| formula | system | functional | remark | stable charge across the gap of Si [e] |
|---|---|---|---|---|
| O-vacancy defect near the interface between SiO$_{2}$ and Si(111) | a-SiO$_{2}$ side, 3.3 Å from interface 1, site with 2 Si nearest neighbors | HSE | one site in one model; shallow levels aren't counted | 0.00 |